Computed values

intermediate species in the vapor-phase ligand exchange of MoHF5 with BH3 producing MoH2F4 and BH2F, off-pathway species, S = 0, with both reactant-side and product-side bonds by PW6B95-D3(BJ)//ωB97X-D3(BJ) (remark: not checked against measurements) → enthalpy minus the summed enthalpies of the isolated reactants, all at 298 K -79.9 kJ mol⁻¹